Calculated properties

Formula & Symmetry & Theory & Bulk modulus [GPa] \\
\hline
CaY$_{2}$Co$_{4}$Ga$_{2}$ & C2/m & DFT (r2SCAN) & 85 \\
C$_{18}$H$_{30}$O$_{24}$Zn$_{3}$ & C2 & r2SCAN+rVV10 & 40 \\